Computed values

At the B3LYP-D4/C-PCM level, the first saddle point along the reaction coordinate for Si–O cleavage by H$_2$PO$_4$⁻ in water (SiO$_2$ modeled as a Si(OSiH$_3$)(OH)$_2$-OSiH$_3$ cluster) (3 further explicit waters, etchant at 1 mol/L, associative path; at this point: Si-O forms) shows a length of the Si–O bond to the leaving group of 1.675 Å, a modulus of the imaginary frequency ω$_i$ of 98 cm-1, a forming Si–O bond distance of 2.165 Å and a ∠(incoming group···central atom–leaving group) of 85 deg.
According to r2SCAN+rVV10, a coherent epitaxial Hf film on W(100) has an in-plane misfit strain with respect to fcc (100) of the same atomic volume (positive in tension) of 0.4 %.
According to rev-vdW-DF2, Ti in place of one Ni atom 0.7 Å below the Si-terminated NiSi2(111) surface (remark: this method missed its lab check on pure metals) has a substitution energy of Ti for Ni relative to solid Ti and ferromagnetic bulk Ni of 1.03 eV.
At the HSE06 level, N$_\text{i}$ in α-Al$_2$O$_3$ (energetically preferred configuration in each charge state) (remark: the same atoms are lower as another defect; a doubtful state; not checked against measurements) shows a transition level (−1/−3) above E$_v$ of 5.89 eV, a rate of change with pressure of E$_T$ − E$_V$ for the (-1/-3) level of 27 meV/GPa and a pressure coefficient of the (-1/-3) transition level relative to the conduction band, as depth below the CBM of 25 meV/GPa.
At the optB88-vdW//rev-vdW-DF2 level, Ti(CH$_3$)(NH$_3$)Cl$_3$(a) → Ti(CH$_3$)Cl$_3$(a) + NH$_3$(a), TiN(100), N/Ti termination (remark: the same calculation in rev-vdW-DF2 missed its lab check; only an estimate, as no saddle converged) shows a barrier height from the adsorbed reactant to the transition state of 0.74 eV.
According to ωB97M-V//ωB97X-D3(BJ), the gas-phase ion-pair formation e⁻ + ZnHMe → ZnMe⁺ + H⁻ + e⁻ (remark: not checked against measurements) has a thermochemical onset at 0 K of 9.90 eV.
According to HSE06+rVV10 on r2SCAN+rVV10 geometries, one Y atom on free-standing graphene bearing a double vacancy with 4 rim substitutions alternating between N and O (remark: the same calculation in r2SCAN+rVV10 missed its lab check) has an E$_b$ at the lowest-energy site, relative to the free atom (positive = bound) of 6.32 eV, a transition-state energy for penetration relative to the free atom of -4.35 eV, an energy at the most stable site relative to an adatom on the pristine sheet of -4.63 eV and an E$_{TS}$ for penetration vs. adatom on the pristine sheet of -2.66 eV.
At the CCSD(T)//PBE0-D3(BJ) level, the gas-phase reaction Pt(MeCp)HMe2 → Pt(MeCp)Me + CH4 (remark: not checked against measurements; the saddle lies below the separated products) shows a ΔH^‡(298 K), single step of 72.1 kJ mol⁻¹.
According to BEEF-vdW on rev-vdW-DF2 geometries, an ordered monolayer of the carboxylic acid C7H5F9O2 (R-COOH → RCOO* + ½ H2, R = 1H,1H,2H,2H-perfluorohexyl) on adsorbate-free Cu(111) surface (3.04 molecules per square nanometre, with 1 in the computational cell) (remark: not checked against measurements) has a reaction energy per molecule relative to the uncoated surface and gas-phase molecules (negative = favorable) of -0.86 eV and a WF of the uncoated surface of 4.97 eV.
At the r2SCAN level, H migration by the interstitial mechanism in zinc-blende GaAs [F-43m] (path: the lowest for long-range travel, charge -1) (remark: this method missed its lab check) shows a lowest principal value of the migration dipole tensor, P$_{saddle}$ − ⟨P$_{ground}$⟩ with the ground state averaged over its orientations (positive when it dilates the lattice) of -6.2 eV, an intermediate principal component of the activation elastic dipole, saddle point minus orientation-averaged ground state (positive if it expands the crystal) of -4.6 eV and a largest eigenvalue of ΔP$_{ij}$ = P$_{ij}$(saddle) − ⟨P$_{ij}$(ground state)⟩ averaged over orientations (positive for lattice expansion) of 11.0 eV.
According to scalar-relativistic r2SCAN, the argon–copper neutral-atom pair in isolation (lowest state identified, spin-unrestricted SCF) has a ⟨S²⟩ at 1.1 Å of 0.75, a ⟨S²⟩ at 1.2 Å of 0.75, a ⟨S²⟩ at 1.3 Å of 0.75, a ⟨S²⟩ at 1.4 Å of 0.75, a ⟨S²⟩ at 1.5 Å of 0.75 and a ⟨S²⟩ at 1.6 Å of 0.75.
According to optB88-vdW//rev-vdW-DF2, AlCpCl adsorbed on Al/Rh-terminated RhAl(110) (remark: the same calculation in rev-vdW-DF2 missed its lab check; some starts fell apart, so it may be short-lived) has an E$_f$ (vs. Al(s), CH$_4$(g), HCl(g), H$_2$(g)) of 2.18 eV.
At the binary-encounter-Bethe (BEB) theory on Hartree-Fock orbitals with an ωB97M-V threshold level, gaseous Hf(NMe2)3(OiPr) (name: tris(dimethylamido)(isopropoxo)hafnium) (remark: not checked against measurements; Hartree-Fock's electronic state may differ from DFT's) shows a k$_{iz}$ (Maxwellian, T$_e$ = 2 eV) of 1.1e-15 m³/s, a k$_{iz}$ (Maxwellian, T$_e$ = 3 eV) of 7.4e-15 m³/s, a k$_{iz}$ (Maxwellian, T$_e$ = 5 eV) of 4.6e-14 m³/s and a k$_{iz}$ (Maxwellian, T$_e$ = 10 eV) of 2.4e-13 m³/s.
According to scalar-relativistic Hartree-Fock, the nickel–bismuth neutral-atom pair in isolation (zero of energy at infinitely separated atoms, lowest electronic state obtained) (remark: not checked against measurements) has an energy relative to the separated atoms at R = 0.8 Å of 509.7 eV and an energy relative to the separated atoms at R = 0.9 Å of 317.4 eV.
According to ωB97M-V/SMD//B3LYP-D4, the first transition state in the aqueous cleavage of the Si-N bond of SiF2-NH in the ring SiF2NH(SiH2NH)2 (a cluster model of silicon nitride) by water (3 further explicit waters, in pure water, associative path; at this point: Si-O forms) has a Si-N WBO (bond to leaving group) of 0.77, an IAO net charge q(Si) of the central atom of 1.92 e, a charge of the departing N atom in the intrinsic atomic orbital basis of -1.19 e and a Wiberg bond index of the forming Si–O bond of 0.16.
According to PBEsol on HSE06 geometries, Va$_\text{Zn}$–Cu$_\text{Zn}$ in wurtzite ZnO [P6$_3$mc, #186] (charge +1, spin 2, about C1 symmetry, nucleus: Cu with 4 O at 1.82 to 1.94 Å, part of the defect and with the most spin) (remark: the ground state is unsure; sensitive to the k-mesh) has a Voronoi spin population of the atom of 0.810 electrons.